Computed values

transition-state theory on optB88-vdW//r2SCAN+rVV10 predicts that the reaction Hf(NMe2)4 → Hf(NMe2)3* + NMe2* (Hf(NMe2)4 = tetrakis(dimethylamido)hafnium) on Ru(0001) precovered with one monolayer of H in threefold fcc hollows (1.01 nm² slab cell, gas phase at 10 Pa) (remark: r2SCAN+rVV10 missed its lab check on sticking probabilities; a structure isn't fully relaxed; another reaction may be faster; crowded by its periodic images; from a constrained structure, not a true saddle; the product can fall back, so it assumes a further step that takes 1 s; with estimated vibrations) has a log10 of the net rate per site in s⁻¹, ignoring competing reactions (150 °C) of -11.4, a log10 of the net rate per site in s⁻¹, ignoring competing reactions (250 °C) of -12.5, a log10 of the net rate per site in s⁻¹, ignoring competing reactions (350 °C) of -13.2 and a log10 of the net rate per site in s⁻¹, ignoring competing reactions (450 °C) of -13.7.
transition-state theory on ωB97M-V//r2SCAN+rVV10 predicts that the reaction O-[C3H9Si]* + Si(NCO)4 → O-Si(NCO)3* + [C3H9Si]NCO at a full inhibitor layer of (dimethylamino)trimethylsilane (bound by SiMe3(NMe2) + H* → SiC3H9* + C2H7N; 0.7 per nm²) on methylated amorphous SiO2 (a model of SiOCH), with 2.8 Si-CH3 and 1.4 OH per nm² (1.45 nm² cell, gas at 10 Pa) (remark: not checked against measurements; one patch of a glass that a learned potential made; the slab may have a lower form; with estimated vibrations) has a log10 of the net rate per site in s⁻¹, ignoring competing reactions (150 °C) of -20.7, a log10 of the net rate per site in s⁻¹, ignoring competing reactions (250 °C) of -17.3 and a log10 of the net rate per site in s⁻¹, ignoring competing reactions (350 °C) of -14.9.
transition-state theory on r2SCAN+rVV10 gives the reaction Ru(cymene)(chd·H)* + H2 → RuH(cymene)(chd·H)* + H* (with that H on an atom that held the fragment) on Ru(cymene)(chd)-dosed a-HfO2, 6.7 OH/nm², i.e. O-H* + Ru(cymene)(chd) → O-Ru(cymene)(chd·H)* (1.19 nm² slab cell, gas phase at 10 Pa) (remark: not checked against measurements; a by-product's leaving isn't counted; a lower path may exist; a product has no bond to the surface, and might desorb; one patch of a glass that a learned potential made; other bonds change too; with estimated vibrations) a log10 of the net rate per site in s⁻¹, ignoring competing reactions (150 °C) of -13.5, a log10 of the net rate per site in s⁻¹, ignoring competing reactions (250 °C) of -10.1, a log10 of the net rate per site in s⁻¹, ignoring competing reactions (350 °C) of -7.9 and a log10 of the net rate per site in s⁻¹, ignoring competing reactions (450 °C) of -6.6.
transition-state theory on rev-vdW-DF2//r2SCAN+rVV10 gives the reaction MoO2Cl2 → MoO2Cl* + Cl* at a full inhibitor layer of octylphosphonic acid (bound by OctPO3H2 → PC8H18O3* + ½ H2; 5.0 per nm²), less one molecule per cell, on bare TiN(100) (1.78 nm² cell, gas at 10 Pa) (remark: not checked against measurements; its electronic state is in doubt; no saddle was found; the product can fall back, so it assumes a further step that takes 1 s; the products lie above the transition state; with estimated vibrations) a log10 of the net rate per site in s⁻¹, ignoring competing reactions (250 °C) of -19.4, a log10 of the net rate per site in s⁻¹, ignoring competing reactions (400 °C) of -18.2 and a log10 of the net rate per site in s⁻¹, ignoring competing reactions (550 °C) of -17.5.
transition-state theory on optB88-vdW//r2SCAN+rVV10 gives the reaction [C4H9S]* + HfCpCl3 → Cl* + [C4H9S]Hf(C5H5)Cl2 (HfCpCl3 = trichloro(cyclopentadienyl)hafnium) at a full inhibitor layer of butanethiol (bound by BuSH → C4H9S* + ½ H2; 6.1 per nm²) on bare W(110) slab (1.48 nm² slab cell, gas phase at 10 Pa) (remark: not checked against measurements; an inhibitor lifts off the surface, over an unknown barrier; from a constrained structure, not a true saddle; includes a rearrangement of the surface; the final products' energy is unknown; the top may be a constrained point on the way into the layer; with estimated vibrations) a log10 of the net rate per site in s⁻¹, ignoring competing reactions (150 °C) of -28.9, a log10 of the net rate per site in s⁻¹, ignoring competing reactions (250 °C) of -23.7 and a log10 of the net rate per site in s⁻¹, ignoring competing reactions (350 °C) of -20.2.
transition-state theory on optB88-vdW//r2SCAN+rVV10 predicts that the reaction Ru(tmm)(CO)3 → Ru(tmm)(CO)2* + CO* (Ru(tmm)(CO)3 = tricarbonyl(trimethylenemethane)ruthenium) at a full inhibitor layer of butyltrihydroxysilane (bound by Si(nBu)(OH)3 → SiC4H11O3* + ½ H2; 5.4 per nm²), less one molecule per cell, on bare Cu(111) slab (1.48 nm² slab cell, gas phase at 10 Pa) (remark: not checked against measurements; a lower path may exist; a surface atom is drawn up, over an unknown barrier; from a constrained structure, not a true saddle; its electronic state is in doubt; the final products' energy is unknown; the inhibitors move aside, over an unknown barrier; the reference layer relaxed to a lower form; with estimated vibrations) has a log10 of the net rate per site in s⁻¹, ignoring competing reactions (150 °C) of -41.4, a log10 of the net rate per site in s⁻¹, ignoring competing reactions (250 °C) of -33.7 and a log10 of the net rate per site in s⁻¹, ignoring competing reactions (350 °C) of -28.4.
transition-state theory on r2SCAN+rVV10 gives the reaction [C8H19O3P]* + Mo(CO)6 → [C8H19O3P]Mo(CO)5* + CO at a full inhibitor layer of octylphosphonic acid (bound by OctPO3H2 → OctPO3H2*; 4.5 per nm²) on amorphous Al2O3 with 7.2 OH per nm² (1.11 nm² cell, gas at 10 Pa) (remark: not checked against measurements; from a constrained structure, not a true saddle; one patch of a glass that a learned potential made; the final products' energy is unknown; the reference layer relaxed to a lower form; the slab has a lower form; with estimated vibrations) a log10 of the net rate per site in s⁻¹, ignoring competing reactions (150 °C) of -54.2, a log10 of the net rate per site in s⁻¹, ignoring competing reactions (250 °C) of -43.9 and a log10 of the net rate per site in s⁻¹, ignoring competing reactions (350 °C) of -36.9.
transition-state theory on ωB97M-V//r2SCAN+rVV10 predicts that the reaction [C2H4S2]H* + Ru(EtCp)2 → [C2H4S2]Ru(EtCp)* + EtCpH (Ru(EtCp)2 = bis(ethylcyclopentadienyl)ruthenium) at a full inhibitor layer of 1,2-ethanedithiol (bound by ethanedithiol + NH2* → C2H5S2* + NH3; 3.4 per nm²), less one molecule per cell, on a-Si3N4 surface bearing 4.3 NH2 groups and 4.3 NH groups per nm² (1.16 nm² slab cell, gas phase at 10 Pa) (remark: not checked against measurements; a lower path may exist; its edge-sharing tetrahedra may be unusually reactive; one patch of a glass that a learned potential made; the product can fall back, so it assumes a further step that takes 1 s; the reference layer relaxed to a lower form; the slab has a lower form; with estimated vibrations) has a log10 of the net rate per site in s⁻¹, ignoring competing reactions (150 °C) of -15.5, a log10 of the net rate per site in s⁻¹, ignoring competing reactions (250 °C) of -14.3 and a log10 of the net rate per site in s⁻¹, ignoring competing reactions (350 °C) of -11.9.